Calculations on triclinic Mg₂Zn₃CdS₂Se₄ in #1 with PET-OMat-S+D3(BJ) (machine-learned potential) yield a bulk modulus B of 59 GPa. With PET-MAD-S 1.6 (machine-learned potential), we obtain for orthorhombic AlGa₃N₂AsSb in #25 a bulk modulus B of 95 GPa. Calculations on rhombohedral Fe₅CoTe₆ in #148 with PET-OMat-S (machine-learned potential) yield a bulk modulus B of 34 GPa. Calculations on trigonal HfNbSnC in #164 with SevenNet-l3i5 (machine-learned potential) yield a bulk modulus B of 138 GPa. Calculations on monoclinic ZrTiS₄Br₄ in #5 with PET-OMat-S+D3(BJ) (machine-learned potential) yield a bulk modulus B of 23 GPa. With PBEsol, we obtain for tetragonal SnSbO₂I in #107 a bulk modulus B of 51 GPa. With HSE06, we obtain for tetragonal Hf₃LiAl₂ in #123 a bulk modulus B of 65 GPa. Calculations on monoclinic Ti₂Ag₃ in #12 with PBEsol yield a bulk modulus B of 124 GPa. With PBEsol, we obtain for MgAl4 in I4/m a bulk modulus B of 70 GPa. With HSE06, we obtain for triclinic In₂GaAuO₆ in #2 a bulk modulus B of 176 GPa. Calculations on Zr3RhAl3Ge2 in P-62m with PBEsol yield a bulk modulus B of 139 GPa. With PET-MAD-S 1.6 (machine-learned potential), we obtain for monoclinic Ta₂NbAsP₂ in #9 a bulk modulus B of 169 GPa.